DFT results

Calculations on Sr3SnTe4 (space group Pmm2) with HSE yield a largest Sn–ligand distance in the first coordination shell of 3.587 Å. Calculations on CdZnSnO$_{4}$ (space group Pmma, #51) with r²SCAN yield a largest Sn–ligand distance in the first coordination shell of 2.143 Å. Calculations on SnAu$_{2}$SbBi$_{2}$ (space group Cm, #8) (at 3 GPa) with GGA-PBEsol yield a largest Sn–ligand distance in the first coordination shell of 3.422 Å and a (V − V$_{0}$)/V$_{0}$ of -3.815 %. With r²SCAN, we obtain for Sn2Si4C3Ge3 (space group Pmm2) (-1% biaxial strain in the (010) plane) a largest Sn–ligand distance in the first coordination shell of 2.238 Å and an ε$_{⊥}$ (normal to the (010) plane) of 0.591 %. With r²SCAN, we obtain for Sn3Si (space group Imm2) (at 1 GPa) a largest Sn–ligand distance in the first coordination shell of 2.837 Å and a (V − V$_{0}$)/V$_{0}$ of -1.870 %. Calculations on Sn$_{3}$HfSSe$_{7}$ (space group Cm, #8) (-0.5% uniaxial strain along [010]) with r²SCAN+rVV10 yield a largest Sn–ligand distance in the first coordination shell of 2.781 Å and an average lateral strain of 0.129 %. Calculations on Si8Ge3C3Sn2 (space group Pm) (at 3 GPa) with r²SCAN yield a largest Sn–ligand distance in the first coordination shell of 2.583 Å and a (V − V$_{0}$)/V$_{0}$ of -2.769 %. With r²SCAN+rVV10, we obtain for monoclinic Ge2Sn2TeSSe2 (space group Cm, No. 8) (at 2 GPa) a largest Sn–ligand distance in the first coordination shell of 3.452 Å and a (V − V$_{0}$)/V$_{0}$ of -6.698 %.